HSE06 hybrid DFT gives Zn on Ga's site next to a vacancy of Ga in InGaZnO4 [P2/m] (an ordered alloy) (remark: Zn_Ga–v_Ga(-4) may not be converged; v_Ga can rearrange into a lower defect) an E_bind for Zn(Ga)^-1 + V(Ga)^-3 → (Zn(Ga)-V(Ga))^-4 (> 0 is attractive) of -1.22 eV.
HSE06 hybrid DFT predicts that a (210) slab of cubic antiperovskite Ca3GeO (outermost layer half a plane of CaGe, subsurface Ca2O, from the bulk band edges) has an EA of 2.29 eV.
r2SCAN+rVV10 with HSE06 band edges gives P(Se) in rhombohedral InGeSe [#166] (under the most favorable growth conditions for the defect) a ΔEf(q = 0) with the Fermi energy at the VBM of 1.14 eV and a ΔEf(q = -1) with the Fermi energy at the VBM of 1.16 eV.
r2SCAN meta-GGA gives the (001) surface of Sr2CuTeO6 [I4/m] (ending in half a plane of Sr over O) a surface relaxation Δz of the outer Sr atoms (relative to the slab center, outward positive) of -0.49 angstrom.
r2SCAN+rVV10 with HSE06 band edges gives F(O) in triclinic C16H15NO3S2 [#2] (2i site, fractional coordinates 0.31, 0.59, 0.28, in equilibrium with the competing phases the host would decompose into) a ΔEf(q = +1) with the Fermi energy at the VBM of 2.02 eV, a ΔEf(q = 0) with the Fermi energy at the VBM of 2.48 eV and a ΔEf(q = -1) with the Fermi energy at the VBM of 3.35 eV.
r2SCAN with HSE06 band edges predicts that La on Ba's site in BaMg3TiN4 [Cm] (in the growth that favours it most) (remark: further charges may be stable) has a defect formation energy at mid-gap of -0.22 eV.
r2SCAN with HSE06 band edges gives Tm on K's site in KTP-type KGeO(PO4) (site 4a at 0.12 0.78 0.25, in the growth that favours it most) (remark: further charges may be stable) a ΔEf(q = +2) with the Fermi energy at the VBM of -3.29 eV, a ΔEf(q = +1) with the Fermi energy at the VBM of 1.01 eV and a ΔEf(q = 0) with the Fermi energy at the VBM of 4.53 eV.
r2SCAN+rVV10 gives orthorhombic TlTeF5 [#62] a calculated energy band gap of an isolated layer of 5.22 eV, a calculated Eg,dir (monolayer) of 5.43 eV and a calculated single-layer band gap including spin-orbit interaction of 5.06 eV.
r2SCAN meta-GGA gives the (110) surface of V8N [P42/mnm] (ending in half a plane of V over 2 V and, on the other side, ending in half a plane of V over V4N2) an averaged surface energy E_surf of 2.81 J/m² and a mean direction-averaged surface stress (tensile positive) of 2.6 N/m.
r2SCAN meta-GGA gives cubic copper magnesium oxide (Cu6MgO8) [#225] a nearest-neighbour bond length d(Cu–O) of 1.88 angstrom and a nearest-neighbour bond length d(Mg–O) of 2.20 angstrom.
HSE06 hybrid DFT predicts that a configurationally random alloy of Bi1.958La0.042S3 [#62] has a calculated Eg (with SOC) of 1.55 eV and a calculated direct band gap of 2.09 eV.
r2SCAN meta-GGA predicts that a (110) slab of tetragonal magnesium zinc molybdenum nitride (Mg2ZnMoN4) [#121] (outermost layer half a plane of Mg, subsurface N, from the bulk band edges) has an EA of 3.70 eV.
r2SCAN meta-GGA predicts that a (100) slab of cubic calcium yttrium oxide (CaY2O4) [#227] (outermost layer half a plane of Ca, subsurface 2 O) has an averaged surface energy E_surf of 1.07 J/m², a filled surface-state position with respect to the VB maximum of 0.45 eV, a depth of empty surface states below the conduction band minimum of 0.54 eV and a mean direction-averaged surface stress (tensile positive) of 0.5 N/m.
DD-RSH-CAM gives V(Se) in tetragonal Ba4In2Te2Se5 [#127] (2a (0, 0, 0)) (remark: further charges may be stable) a (+2/0) level relative to the valence band maximum of 2.26 eV and a (+2/0) level's depth below the conduction band minimum of 0.82 eV.
HSE06 hybrid DFT predicts that Sr vacancy in SrY2O4 [Fd-3m] has a (+4/+3) level relative to the valence band maximum of 0.60 eV, a (+4/+3) level's depth below the conduction band minimum of 4.67 eV, a (−1/−2) level relative to the valence band maximum of 1.37 eV and a (−1/−2) level's depth below the conduction band minimum of 3.91 eV.
r2SCAN meta-GGA predicts that the (100) surface of CrRhSnO6 [P42nm] (ending in 3 O over CrRhSn) has a work function of 6.28 eV.
r2SCAN meta-GGA gives hexagonal SrCa5Cd3 intermetallic [#193] a formation energy from the elements of -0.21 eV per atom.
HSE06 hybrid DFT gives Eu(Li) in hexagonal lithium barium arsenide (LiBaAs) [#187] (remark: further charges may be stable) a (+1/0) level relative to the valence band maximum of 0.81 eV and a (+1/0) level's depth below the conduction band minimum of 0.42 eV.
HSE06 hybrid DFT predicts that a (010) slab of monoclinic sodium erbium chloride (NaErCl4) [#13] (outermost layer 2 Cl, subsurface Na, from the bulk band edges) (remark: 4f levels left out) has an EA of 2.06 eV.
r2SCAN on a learned potential's paths gives B vacancy diffusion in B27-TiB (path: the easiest that leads in all three directions) an energy barrier for 3D migration of 5.53 eV.
r2SCAN meta-GGA gives a (10-10) slab of hexagonal KAs4O6(N3) [#191] (outermost layer half a plane of O, subsurface 2 As) a surface relaxation Δz of the outer O atoms (relative to the slab center, outward positive) of -0.47 angstrom.
r2SCAN+rVV10 predicts that a (0001) slab of rhombohedral Cu3TaTe3Se [#160] (outermost layer 3 Cu, subsurface Se, from the bulk band edges) has an EA of 4.31 eV.
r2SCAN meta-GGA predicts that a single Ir ↔ Sn site swap in hexagonal ZrIrSn intermetallic [#190] (charge: 0) has a swap energy ΔE_swap for two nearby atoms of 2.25 eV.
r2SCAN+rVV10 predicts that the (110) surface of CuAlTe2 [I-42d] (ending in CuAlTe2 over CuAlTe2, from the bulk band edges) has an EA of 3.29 eV.